Calculated properties

NiCl2(10-14), ligand transfer Cl* + CH3COOH → CH3COO* + HCl, which hands CH3COO to a top Ni atom (originally bonded to 5 Cl), 1.44 nm² cell by r²SCAN+rVV10 => O-Ni separation at the saddle point (bond formed in the reaction) 1.98 angstrom, H-Cl separation at the saddle point (bond formed in the reaction) 1.30 angstrom, interatomic H-O distance in the activated complex (bond cleaved by the reaction) 2.11 angstrom, interatomic Cl-Ni distance in the activated complex (bond cleaved by the reaction) 2.59 angstrom, lower bound on ν‡, the imaginary frequency at the saddle point 137 cm⁻¹